DFT results

Formula & Symmetry & System & Theory & Remark & Result \\
\hline
Si2N2O & Cmc21 & C on N's site next to N on O's site, charge +2, C1 symmetry, local vibrational mode: the 2nd highest of 2, mainly a stretch of Si-N, in a phonon gap & r2SCAN meta-GGA & its lab check passed, but had no case like this; may lie within the host's longitudinal optical band & Δω$_{harm}$ (¹⁴N → ¹⁵N at the defect N) -12.9 cm⁻¹; ¹²C→¹³C isotope shift of the harmonic frequency for the defect's C atom -1.7 cm⁻¹; isotopic shift Δν in the harmonic approximation (³⁰Si relative to ²⁸Si at a site 1.77 Å from the N of the defect) -5.9 cm⁻¹ \\
ferroelectric orthorhombic hafnium oxide & - & V$_{Hf}$-Si$_{Hf}$ pair, charge -4, C1 symmetry, local vibrational mode: the highest of 3, mainly a stretch of O-Si & r2SCAN meta-GGA & its lab check passed, but had no case like this & harmonic vibrational frequency shift on substituting ³⁰Si for the defect's ²⁸Si -13.2 cm⁻¹; ¹⁶O → ¹⁸O isotope shift of the harmonic frequency for an O atom 1.58 Å from the defect Si atom -34.2 cm⁻¹ \\
α-alumina & - & Ga$_{Al}$-C$_{O}$ pair, charge +3, C1 symmetry, local vibrational mode: the 2nd highest of 2, an asymmetric O-C-O stretch & r2SCAN meta-GGA & its lab check passed, but had no case like this & ¹²C→¹³C isotope shift of the harmonic frequency for the defect's C atom -20.1 cm⁻¹; ¹⁶O → ¹⁸O isotope shift of the harmonic frequency for an O atom 1.43 Å from the defect C atom -11.8 cm⁻¹ \\
tungstenite (tungsten disulfide) & P6$_{3}$/mmc & H$_{i}$-V$_{W}$ pair, 2H polytype, at the measured lattice, charge -1, Cs symmetry, local vibrational mode: the 3rd highest of 3, a bend or wag of H across its bond to S & r2SCAN meta-GGA & the ground state's spin is unsure & H→D isotope shift of the defect's harmonic vibrational frequency -186.1 cm⁻¹; harmonic H/D frequency ratio with the defect's H replaced by D 1.373; harmonic isotope shift for ³²S → ³⁴S at an S atom 1.35 Å from the defect's H -0.8 cm⁻¹ \\
wurtzite BeO & P63mc & vacancy of Be next to interstitial H, charge -1, Cs symmetry, local vibrational mode: the highest of 3, mainly a stretch of O-H & r2SCAN meta-GGA & - & H→D isotope shift of the defect's harmonic vibrational frequency -878.5 cm⁻¹; harmonic H/D frequency ratio with the defect's H replaced by D 1.373; ¹⁶O → ¹⁸O isotope shift of the harmonic frequency for an O atom 1.00 Å from the defect H atom -10.3 cm⁻¹ \\
4H-SiC & P63mc & interstitial C next to interstitial C, 4H polytype, charge +1, Cs symmetry, local vibrational mode: the 4th highest of 4, mostly of atoms other than the defect's C and C, in a phonon gap & r2SCAN meta-GGA & its lab check passed, but had no case like this & harmonic isotopic shift Δν of the doubly labelled ¹³C₂ defect relative to the ¹²C₂ defect -2.5 cm⁻¹; change in harmonic wavenumber when one carbon-12 atom 1.43 Å from the defect's carbon is replaced by carbon-13 -11.0 cm⁻¹ \\
zinc-blende gallium phosphide & F$\bar{4}$3m & H$_{i}$-V$_{P}$ pair, charge -1, Cs symmetry, local vibrational mode: the 2nd highest of 3, a bend or wag of H across its bond to Ga & r2SCAN meta-GGA & - & H→D isotope shift of the defect's harmonic vibrational frequency -153.3 cm⁻¹; harmonic H/D frequency ratio with the defect's H replaced by D 1.339 \\
wurtzite gallium nitride & - & P$_{N}$-B$_{Ga}$ pair, charge 0, Cs symmetry, local vibrational mode: the 7th highest of 7, mostly of atoms other than the defect's B, in a phonon gap & r2SCAN meta-GGA & its lab check passed, but had no case like this & Δω$_{harm}$ (¹¹B→¹⁰B at defect B) 1.4 cm⁻¹ \\